Simulation summary

MnGe3S2Se2 (Imm2), -3% biaxial strain in the (001) plane; PBE; longest Mn bond length in the first coordination shell: 2.929 Å; lattice strain perpendicular to the (001) planes: 1.189 %
Cu<sub>3</sub>Mn (Pmmm, #47); PBEsol; longest Mn bond length in the first coordination shell: 2.575 Å
MnNi (Amm2, #38), P = 5 GPa; PBEsol; longest Mn bond length in the first coordination shell: 2.480 Å; volume change: -2.599 %
CoMnNiPd (Pmm2, #25), -1% isotropic strain within the (010) plane; PBEsol; longest Mn bond length in the first coordination shell: 2.747 Å; lattice strain perpendicular to the (010) planes: 1.163 %
Fe<sub>3</sub>Mn (Pmm2, #25), -0.8% isotropic strain within the (010) plane; PBEsol; longest Mn bond length in the first coordination shell: 2.434 Å; lattice strain perpendicular to the (010) planes: 0.368 %
MnO<sub>4</sub>V (Cmcm, #63), +1.5% [100] uniaxial strain; LDA; longest Mn bond length in the first coordination shell: 1.910 Å; strain averaged over the two transverse directions: -0.654 %
FeGe<sub>2</sub>Mn (P2<sub>1</sub>, #4), -1.6% [100] uniaxial strain; PBE; longest Mn bond length in the first coordination shell: 2.904 Å; strain averaged over the two transverse directions: 0.417 %
MnCoF4 (Cmm2), -0.8% uniaxial strain along [010]; PBE; longest Mn bond length in the first coordination shell: 2.165 Å; strain averaged over the two transverse directions: 0.158 %
MnFe2Pd3Ni6 (Pmm2), +0.8% biaxial strain in the (001) plane; PBEsol; longest Mn bond length in the first coordination shell: 2.604 Å; lattice strain perpendicular to the (001) planes: -0.907 %
Cu<sub>2</sub>Mn (Pnma, #62), +4.5% [100] uniaxial strain; PBE; longest Mn bond length in the first coordination shell: 2.739 Å; strain averaged over the two transverse directions: -1.607 %
Mn<sub>3</sub>Sn<sub>2</sub>V<sub>3</sub> (Amm2, #38), -0.8% isotropic strain within the (001) plane; PBEsol; longest Mn bond length in the first coordination shell: 2.773 Å; lattice strain perpendicular to the (001) planes: 0.823 %
MnNbP (Pnma, #62), -1% [010] uniaxial strain; PBE; longest Mn bond length in the first coordination shell: 2.933 Å; strain averaged over the two transverse directions: 0.488 %
Mn<sub>2</sub>O<sub>7</sub>P<sub>2</sub> (P2<sub>1</sub>/c, #14), -1.6% isotropic strain within the (001) plane; LDA (remark: not the ground state); longest Mn bond length in the first coordination shell: 2.269 Å; lattice strain perpendicular to the (001) planes: 2.051 %
CoMnSc (Amm2, #38), -2% isotropic strain within the (100) plane; PBE; longest Mn bond length in the first coordination shell: 2.522 Å; lattice strain perpendicular to the (100) planes: 1.333 %
MnSiO4 (Cmmm); PBE; longest Mn bond length in the first coordination shell: 1.940 Å
sidorenkite (CMnNa<sub>3</sub>O<sub>7</sub>P), +0.8% [010] uniaxial strain; PBEsol; longest Mn bond length in the first coordination shell: 2.353 Å; strain averaged over the two transverse directions: -0.189 %